[harmonic transition-state theory on r²SCAN+rVV10//rev-vdW-DF2] breakdown of CCHCHCHCCC already adsorbed on Al/Co-terminated CoAl(110) into CCHCHCHC* and C2* (remark: the same calculation in rev-vdW-DF2 missed its lab check on barriers; the energy of spin polarization is rev-vdW-DF2's; the program warned about an electronic state; the slab's lower magnetic state isn't used): log10 of the backward rate constant in site⁻¹ s⁻¹ at 300 °C and unit coverages = 4.0